Simulation summary

## Br2CaH2O2Pb (#8)
DFT (PBEsol) results
volume per atom: 17.7 A^3/atom

## wolframite-type InO4V, Te dopant on an In site, substituted fraction x = 1/4
DFT (PBEsol) results
total spin magnetic moment of the cell: 1 μB
largest local spin magnetic moment μ_spin: 0.414 μB

## L21 AlCu2Ti, Re dopant on a Cu site, substituted fraction x = 1/16
hybrid DFT (HSE06) results
electronic density of states near the Fermi level (within about 0.4 eV): 0.313 states/eV per atom

## Au3GeLa (#8)
PET-OMat-S (machine-learned potential) results
remark: without LO-TO splitting
ω_max(Γ): 204 cm^-1

## (010) GeNi5 surface (#65), slab thickness = 15.5 Å
HISS results
remark: doubtful: it includes the strain energy of another functional's geometry
surface energy σ: 1.27 J/m^2

## FeGaMnRu (#160), Si dopant on a Ga site, substituted fraction x = 1/8
PET-OMat-S (machine-learned potential) results
substitutional energy: -1.17 eV

## (11-20) Ir2NiPd surface (#166), slab thickness = 6.7 Å
MACE-MPA-0 (machine-learned potential) results
surface energy σ: 2.29 J/m^2

## GaNi2SbZr2 (#122)
DFT (PBEsol) results
remark: doubtful
conduction-band effective mass: 0.60 m_0

## Al3La2Pt (#166), neutral La-site vacancy, 24 atoms per supercell
DFT (PBEsol) results
electronic density of states near the Fermi level (within about 0.4 eV): 0.614 states/eV per atom

## AgAu2Pd6 (#12), neutral Ag-site vacancy, 36 atoms per supercell
hybrid DFT (HSE06) results
electronic density of states near the Fermi level (within about 0.4 eV): 0.734 states/eV per atom

## Ni3Si4Ti2 (#164)
DFT (PBEsol) results
bulk elastic modulus: 154 GPa

## (110) Co4Ga5Mn surface (#123), slab thickness = 7.9 Å
hybrid DFT (HSE06) results
calculated VBM–CBM gap: 0.00 eV

## Co2Ge3O8 (#12)
DFT (PBEsol) results
largest local spin magnetic moment μ_spin: 2.472 μB

## C2Ge13Si (#1), As dopant on a Ge site (site 2 of 13), substituted fraction x = 1/26
DFT (r2SCAN) results
unit-cell edge length a: 3.961 Å
b-axis length: 6.516 Å
lattice parameter c: 12.98 Å
mean dopant-site bond length (CN = 2): 2.268 Å
relative variation of the volume per atom: 2.564 %

## Mo5NbTa2 (#139), Hf dopant on a Nb site, substituted fraction x = 1/4
SevenNet-0 (machine-learned potential) results
substitutional energy: 0.09 eV

## (100) As2BaMg2 surface (#139), slab thickness = 17.2 Å
hybrid DFT (HSE06) results
CBM depth below vacuum: 3.14 eV

## Sb2Se2Te (#160), Br dopant on a Se site (6-fold site), substituted fraction x = 1/14
rMS-RPBEl results
remark: doubtful: it includes the strain energy of another functional's geometry
substitutional energy: 0.42 eV

## (100) Ag4Pd3 surface (#71), slab thickness = 7.0 Å
WC results
remark: doubtful: it includes the strain energy of another functional's geometry
surface energy σ: 1.48 J/m^2

## stannite-type Cu2GeSe4Zn, Sb dopant on a Zn site, substituted fraction x = 1/4
LAK results
calculated energy of the lowest unoccupied state relative to the highest occupied state: 0.000 eV

## beta1-AlCu3 (#225), Mg dopant on a Cu site (next to 4 Al and 4 Cu), substituted fraction x = 1/24
MACE-MPA-0 (machine-learned potential) results
substitutional energy: 0.56 eV

## Zn2In2O5 (R3m), (11-20) surface, 5.2 Å film
hybrid DFT (HSE06) results
surface energy σ: 0.99 J/m^2

## Ga3InLa2Ni4 (#115), neutral La antisite on the Ga site (4-fold site), 30-atom cell, μ_i = μ_i(pure element)
rev-vdW-DF2 results
remark: doubtful: it includes the strain energy of another functional's geometry
defect formation enthalpy ΔH_f: 1.29 eV

## (10-10) MoPd5 surface (#189), slab thickness = 12.4 Å
DFT (r2SCAN) results
work function Φ: 4.76 eV

## Hf6IrSb2 (P31m), neutral Ir-on-Hf antisite (14-fold site), 27-atom cell, from the pure elements
DFT (PBEsol) results
defect formation enthalpy ΔH_f: 1.07 eV

## Bi2CaSn2 (#63)
DFT (r2SCAN) results
remark: doubtful: it includes the strain energy of another functional's geometry
E_form: -0.24 eV per atom

## (110) Cl6HgK2Mn surface (#2), slab thickness = 7.2 Å
PET-OMat-S (machine-learned potential) results
remark: not the ground state
surface energy σ: 0.02 J/m^2

## S6Se2Sn3Ti (#164), neutral S-site vacancy (site 3 of 3), 36 atoms per supercell
r2SCAN+D3(BJ) results
remark: doubtful
calculated largest energy gap near the Fermi level: 0.621 eV

## OPb (#62), two-dimensional structure, 1-layer-thick film
HSE06+BSE results
lowest direct exciton binding energy: 0.805 eV
energy of the first bright exciton: 2.651 eV

## S4SnTl2Zn (#5)
DFT (r2SCAN) results
remark: doubtful
conduction-band effective mass: 0.57 m_0

## TiNb (Pm-3m), (110) surface, 4.6 Å film
DFT (PBEsol) results
electronic density of states near the Fermi level (within about 0.2 eV): 1.618 states/eV per atom

## (100) AuCuGe2Sr surface (#119), slab thickness = 6.5 Å
hybrid DFT (HSE06) results
work function Φ: 3.88 eV

## CuLaY2 (#123)
DFT (r2SCAN) results
electronic density of states near the Fermi level (within about 0.2 eV): 1.236 states/eV per atom
mean Fermi speed: 3.039 10⁵ m/s